Q: What does r²SCAN give for La-site Pt (PtLa) in cubic lanthanum oxide (Ia-3) (Wyckoff position 24d, coordinated by 6 O at an average distance of 2.45 Å)?
A: The Q_Bader(Pt), q = -3 is -0.21 e.

Q: What does r²SCAN give for Mg-site Pt (PtMg) in MgZn7Se8 (F-43m) (alloy with an ordered atomic arrangement)?
A: The Q_Bader(Pt), q = 0 is 0.08 e, the Q_Bader(Pt), q = -1 is -0.10 e and the Q_Bader(Pt), q = -2 is -0.36 e.